First-principles data

## willemite-II Si3N4, Ga_Si defect, 8.33% Ga
HSE06+D3(BJ) results
computed widest band gap in the vicinity of the Fermi level: 5.146 eV
computed HOMO-LUMO gap: 0.000 eV
experimental value: undoped Si3N4 (amorphous): band gap = 5.0 eV (stoichiometric)

## ordered Ge0.5Si0.5O2 in C2, F_i^× defect, 36-atom cell
r²SCAN+D3(BJ) results
computed widest band gap in the vicinity of the Fermi level: 3.858 eV
computed HOMO-LUMO gap: 1.168 eV

## ordered Si0.5Ge0.5 in P3m1, Ge_Si^× defect (site 3 of 4), 32-atom cell
HSE06 results
computed widest band gap in the vicinity of the Fermi level: 0.877 eV
computed HOMO-LUMO gap: 0.877 eV
experimental value: Si0.5Ge0.5 (alloy, amorphous): optical gap = 1.45 eV (film, hydrogenated a-Si,Ge:H, about 50 at.% Ge, glow discharge, Tauc plot)

## 6H-SiC in P63mc, As substituting for C (site 2 of 3), 4.17% As
GFN1-xTB (tight binding) results
computed widest band gap in the vicinity of the Fermi level: 0.866 eV
computed HOMO-LUMO gap: 0.000 eV
experimental value: undoped SiC (6H, P63mc): band gap = 3.02 eV (indirect)